With WC, we obtain for cubic CoPt (Pm$\bar{3}$m, #221) a ΔH$_f$ of 0.12 eV per atom. Experimentally, CoPt (P4/mmm) has a formation enthalpy of -26.8 kJ/mol, or -0.139 eV/atom (ordered).

With GGA-PBE, we obtain for Fe$_2$AlO$_4$ spinel (remark: doubtful: it includes the strain energy of another functional's geometry) a ΔH$_f$ of -1.82 eV per atom.

Calculations on monoclinic AlB$_3$N$_2$P$_2$ (Cm, #8) with revPBE+D3(BJ) (remark: doubtful: it includes the strain energy of another functional's geometry) yield a ΔH$_f$ of -0.29 eV per atom.

Calculations on MgScTe2I (P2/m) with GGA-PBEsol yield a ΔH$_f$ of -0.86 eV per atom.

Calculations on rhombohedral BaCaF$_2$Cl$_2$ (R3m, #160) with PBE+D3 yield a ΔH$_f$ of -3.44 eV per atom.

Calculations on monoclinic Zn$_2$Si$_2$S$_3$Te$_3$ (C2/m, #12) with LDA yield a ΔH$_f$ of -0.30 eV per atom.

Calculations on ScBN2 (P3m1) with PET-OMat-S (machine-learned potential) yield a ΔH$_f$ of -0.72 eV per atom.

With GGA-PBEsol, we obtain for rhombohedral YBiTeSe (R3m, #160) a ΔH$_f$ of -0.71 eV per atom.

Calculations on wurtzite-stannite silver zinc tin sulfide with PET-MAD-S 1.6 (machine-learned potential) yield a ΔH$_f$ of -0.51 eV per atom.

With r2SCAN+D3(BJ), we obtain for monoclinic W$_2$Ta$_2$Se$_7$Te (Pm, #6) a ΔH$_f$ of -0.69 eV per atom.

With MS2, we obtain for LaPt2GePb (Pmm2) (remark: doubtful: it includes the strain energy of another functional's geometry) a ΔH$_f$ of -0.76 eV per atom.

With optB88-vdW, we obtain for trigonal HfSiC$_2$ (P3m1, #156) (remark: doubtful: it includes the strain energy of another functional's geometry) a ΔH$_f$ of -0.21 eV per atom.

With PBE+U, we obtain for orthorhombic NiTi$_2$O$_5$ (Cmcm, #63) a ΔH$_f$ of -2.93 eV per atom.

With GGA-PBEsol, we obtain for monoclinic Ti$_2$TaVC$_4$ (C2/m, #12) a ΔH$_f$ of -0.76 eV per atom.

With GGA-PBEsol, we obtain for trigonal In$_4$Ga$_2$NSb$_5$ (P3m1, #156) a ΔH$_f$ of 0.09 eV per atom.

Calculations on tetragonal Pb$_4$SnSe$_5$ (I4/mmm, #139) with PET-MAD-S 1.6 (machine-learned potential) yield a ΔH$_f$ of -0.63 eV per atom.